At the PBEsol level, Sr2Rh in Fm-3m shows an a-axis lattice constant of 7.208 Å, a ρ_calc of 4.933 g/cm³ and an avg. NN distance rNN of 3.121 Å.
At the r2SCAN+D3(BJ) level, Hf2TiSe3S3 in P1 (at 6 GPa) shows an a-axis lattice constant of 6.116 Å, a cell length b of 6.125 Å, a lattice constant c of 6.609 Å, a ρ_calc of 6.729 g/cm³, an avg. NN distance rNN of 2.475 Å and a shortest Se nearest-neighbour distance of 2.533 Å.
According to r²SCAN, NaMgAsO4 in I-4 has an a-axis lattice constant of 5.243 Å, a lattice constant c of 7.700 Å, a ρ_calc of 2.922 g/cm³, an avg. NN distance rNN of 1.820 Å, a shortest Na nearest-neighbour distance of 2.348 Å and a largest Na–ligand distance in the first coordination shell of 2.348 Å.
At the r²SCAN level, Al2Se5 in I4/m shows an a-axis lattice constant of 7.428 Å, a lattice constant c of 6.403 Å, a ρ_calc of 4.219 g/cm³, an avg. NN distance rNN of 2.453 Å and an avg. distance from Se to its 3 NNs of 2.537 Å.
At the r²SCAN level, Ta5W in P-3m1 shows an a-axis lattice constant of 4.635 Å, a lattice constant c of 5.679 Å, a ρ_calc of 17.11 g/cm³, an avg. NN distance rNN of 2.824 Å, a shortest Ta nearest-neighbour distance of 2.823 Å and a largest Ta–ligand distance in the first coordination shell of 3.305 Å.
At the HSE06 level, MgIn2SnN4 in I-42m shows an a-axis lattice constant of 4.909 Å, a lattice constant c of 9.733 Å, a ρ_calc of 6.071 g/cm³ and an avg. NN distance rNN of 2.094 Å.
According to r²SCAN, ScPtSn in P63mc has an a-axis lattice constant of 4.488 Å, a lattice constant c of 6.933 Å, a ρ_calc of 9.853 g/cm³ and an avg. NN distance rNN of 2.738 Å.
According to r2SCAN+D3(BJ), InAl3Se4 in P63mc has an a-axis lattice constant of 3.804 Å, a lattice constant c of 33.14 Å, a ρ_calc of 4.091 g/cm³, an avg. NN distance rNN of 2.496 Å, a shortest Al nearest-neighbour distance of 2.458 Å and a largest Al–ligand distance in the first coordination shell of 2.659 Å.
At the r²SCAN level, Ta3Nb4 in I4/mmm (-2.4% biaxial strain in the (001) plane) shows an a-axis lattice constant of 3.228 Å, a lattice constant c of 23.75 Å, a ρ_calc of 12.28 g/cm³, an avg. NN distance rNN of 2.841 Å, a shortest Ta nearest-neighbour distance of 2.844 Å and a largest Ta–ligand distance in the first coordination shell of 2.847 Å.
At the r2SCAN+rVV10 level, Sn2PtSe6 in P-31m (+1.5% biaxial strain in the (0001) plane) shows an a-axis lattice constant of 6.637 Å, a lattice constant c of 6.019 Å, a ρ_calc of 6.554 g/cm³, an avg. NN distance rNN of 2.570 Å, a shortest Pt nearest-neighbour distance of 2.525 Å and a largest Pt–ligand distance in the first coordination shell of 2.525 Å.
At the r²SCAN level, MoP in P-6m2 (+3% biaxial strain in the (11-20) plane) shows an a-axis lattice constant of 3.294 Å, a lattice constant c of 3.275 Å, a ρ_calc of 7.031 g/cm³, an avg. NN distance rNN of 2.482 Å, a shortest P nearest-neighbour distance of 2.482 Å and a largest P–ligand distance in the first coordination shell of 2.511 Å. Measurements on unstrained MoP (WC type, hexagonal, P-6m2) find a = 3.23, c = 3.207 Å. Measurements on unstrained MoP (hexagonal, P-6m2) find a density of 7.34 g/cm³ (298 K).
At the r²SCAN level, Ir2In2B in Immm shows an a-axis lattice constant of 3.315 Å, a cell length b of 5.599 Å, a lattice constant c of 8.590 Å, a ρ_calc of 13.01 g/cm³ and an avg. NN distance rNN of 2.403 Å.